Computed values

(110)-oriented Co2NbSc surface [P4/mmm], 6.4 Å thick; DFT (r2SCAN) (remark: doubtful); work function: 3.9 eV
(101)-oriented Ag4RuY5 surface [P4/mmm], 10.3 Å thick; BEEF-vdW; work function: 3.6 eV
YNiAu [P21/c], (001) surface, 6.8 Å film; r2SCAN+rVV10; work function: 3.9 eV
(10-10)-oriented Ge2Ir2LaMg surface [P-3m1], 15.0 Å thick; DFT-PBEsol; work function: 4.6 eV
NiAuSn6 [C2/m], (100) surface, 9.4 Å film; DFT (LDA); work function: 4.3 eV
(100)-oriented CuMn4O8 surface [C2/m], 3.8 Å thick; DFT-PBEsol; work function: 5.4 eV
(100)-oriented Pt3Ti2Zn surface [C2/m], 12.3 Å thick; SOGGA (remark: doubtful); work function: 4.1 eV
CaAg2In, (10-10) film, about 8 Å thick (on the ordered crystal's own axes), with Cu for the outermost Ag; hybrid DFT (HSE06); work function: 3.2 eV
(100)-oriented Mo3Nb2W6 surface [C2/m], 14.2 Å thick; DFT-PBEsol; work function: 4.3 eV
(110)-oriented Fe8Ga surface [I4/mmm], 17.9 Å thick; DFT (r2SCAN); work function: 4.8 eV
(10-10)-oriented Al3CoLa3Sn2 surface [P-62m], 19.2 Å thick; DFT-PBEsol; work function: 3.2 eV
(110)-oriented Ge2PdPt3 surface [Pmc21], 9.9 Å thick; hybrid DFT (HSE06); work function: 4.8 eV
(110)-oriented Ir5Mo4V surface [P4/mmm], 7.7 Å thick; DFT-PBEsol; work function: 4.8 eV
(001)-oriented NiRu4 surface [Immm], 13.1 Å thick; DFT (r2SCAN); work function: 4.4 eV
(110)-oriented AgAlCu2 surface [P4mm], 4.3 Å thick; DFT-PBEsol; work function: 4.7 eV
Zr4N5 [C2/m], (001) surface, 20.4 Å film; DFT-PBEsol; work function: 3.7 eV
(010)-oriented Cu4Pt7 surface [P-1], 4.6 Å thick; DFT (r2SCAN); work function: 5.4 eV
(001)-oriented N5Ti2Zr3 surface [I4/mmm], 11.1 Å thick; DFT-PBEsol; work function: 2.2 eV
RhRu5Ta6, slab model of the (100) surface, approximately 12 Å in thickness, {110}-oriented in the parent tetragonal frame, cobalt in place of the outermost ruthenium; HSE03; work function: 4.2 eV
(100)-oriented ThZn4 surface [I4/mmm], 6.3 Å thick; hybrid DFT (HSE06); work function: 3.9 eV
LiInSe2 (lithium indium selenide) [R-3m], (10-10)-oriented surface, 9.0 Å thick; DFT-PBEsol; work function: 5.3 eV
TaRh2 [I41/amd], (001) surface, 6.0 Å film; EV93; work function: 4.2 eV
La3NZn, slab model of the (11-20) surface, approximately 11 Å thick, indexed in the unit cell of the ordered structure; hybrid DFT (HSE06); work function: 2.1 eV
(100)-oriented P2Pd8Sb surface [C2/m], 3.5 Å thick; v2-sregTM; work function: 4.7 eV
Ca2Au2Al, (100) film, about 15 Å thick (on the ordered crystal's own axes); DFT-PBEsol; work function: 2.8 eV
Ca2Pd2In3 [C2/m], (110) surface, 8.0 Å film; DFT (r2SCAN); work function: 3.2 eV
MgNi2Si2, slab model of the (100) surface, approximately 11 Å thick, indexed in the unit cell of the ordered structure; hybrid DFT (HSE06); work function: 4.6 eV
Ni2SnAs [Pmmn], (001) surface, 13.0 Å film; mBEEF; work function: 4.6 eV
Mo3ReS10W [Cm], freestanding sheet, 2 layers thick; r2SCAN+D3(BJ)-ATM; work function: 4.3 eV
Al4IrRh, slab model of the (010) surface, ca. 7 Å thick, in the ordered crystal's own setting, outermost Al sites occupied by Ni; DFT-PBEsol; work function: 4.9 eV
(001)-oriented GeTiV surface [I4/mmm], 13.8 Å thick; r2SCAN+D3(BJ); work function: 3.4 eV
Ta2Ge [Pnma], (100) surface, 10.2 Å film; DFT (LDA); work function: 3.5 eV